[r²SCAN] V3B2 (space group #127), H at an interstitial site: binding energy (BE) of one additional H atom = 0.08 eV, volume change on inserting one H atom = 2.3 Å^3, net cell magnetic moment change ΔM for one added H atom = 0.00 μB
[r²SCAN] RbPt4Ge4 (space group I4/m), (110) surface: surface energy σ = 0.77 J/m^2
[r²SCAN+rVV10] Zn3Te2Se (space group Cc): density = 5.61 g/cc, E_hull (compound itself excluded from the hull) = 13 meV/atom, crystal binding energy relative to isolated atoms = 2.73 eV/atom
[derived from HSE06+D3, and from the study of self-trapping (r²SCAN+rVV10, with the carrier's self-interaction removed), with any spin-orbit correction] Te2SO7 (space group Pmn21): computed Eg (incl. any SOC shift) − STH level depth = 2.79 eV
[r²SCAN] Zr4Al2S (space group C2/m): compression modulus = 119 GPa
[r²SCAN] ilmenite-type ZnGeO3 (space group R-3): donor level depth EC − ED (hydrogenic model) = 21.9 meV, effective donor Bohr radius aD = 23.4 Å, ε_static (point-charge screening) = 14.0
[HSE06] Bi4RhGe5O18 (space group #1): computed band-gap energy = 2.37 eV
[r²SCAN] NiAs-type AlAs (space group P63/mmc), (11-22) surface: electron work function = 5.07 eV
[r²SCAN+U] thortveitite-type Sc2Si2O7: magnetization M = 0.00 μB per atom
[r²SCAN] Fe3Ni3P2 (space group C2): V/N = 11.1 Å³ per atom
[r²SCAN+rVV10] La3MgN (space group #221): ΔHf = -0.73 eV/atom
[r²SCAN+rVV10] Sb4Se3 (space group R-3m), (0001) surface: surface energy σ = 0.19 J/m^2
[r²SCAN] Ho2FeAl8 (space group P4/mmm): ΔHf = -0.39 eV/atom
[the study of a defect in HSE06 (with r²SCAN's lattice and size correction)] ferroelectric orthorhombic ZrO2, P-on-Zr substitution: HSE06 defect acceptor level above the VBM = 3.10 eV, HSE06 trap depth of the deepest defect level, relative to the nearest band edge = 2.41 eV, P donor level below the conduction band minimum (HSE06) = 2.41 eV
[HSE06] BaPr2PdO5 (space group #127) (remark: 4f levels left out): computed smallest direct gap = 4.21 eV, computed band-gap energy (incl. SOC) = 4.07 eV
[r²SCAN] ThAuAl2 (001) surface (space group #63): surface energy σ = 1.15 J/m^2
[r²SCAN] MoAl6 (space group #63): RMS Fermi velocity vF,rms = 4.41 10⁵ m/s
[r²SCAN] tetragonal LaVO4 (space group #141): rigidity modulus = 35 GPa, E-modulus = 95 GPa
[r²SCAN] Hg7Cd5 (space group #12): V/N = 24.3 Å³ per atom
[G0W0 from r²SCAN (with r²SCAN's spin-orbit coupling added)] ordered Cd0.5Zn0.5Te (space group #122): computed lowest direct G₀W₀ quasiparticle gap including SOC = 1.83 eV, computed direct QP gap minus fundamental QP gap (G_0W_0, SOC included) = 0.00 eV
[r²SCAN] Zr3Mn2Ni4 (01-1) surface (space group #2): surface energy σ = 2.13 J/m^2
[the study of a defect (r²SCAN, along one configuration coordinate)] Y3ScO6 (space group #206), vanadium-on-Y substitution: FWHM of the defect emission band at 300 K = 0.67 eV, total Huang-Rhys (HR) factor of the defect centre = 17.4
[r²SCAN+rVV10] GaSiO3 (space group #162): energy separation to the next conduction band at the CBM = 2.08 eV, minimum VB1–VB2 splitting over states near the VBM = 1.30 eV, mh* along the lightest direction = 0.30 mₑ, maximum eigenvalue of the hole effective-mass tensor = 1.61 mₑ, depth of the highest opposite-spin valence state below the valence band maximum = 0.00 eV, separation ΔE between the top valence band and the next lower band at the hole band edge = 1.49 eV
[r²SCAN] KGdZnTe3 (space group #63): magnetization M = 0.00 μB per atom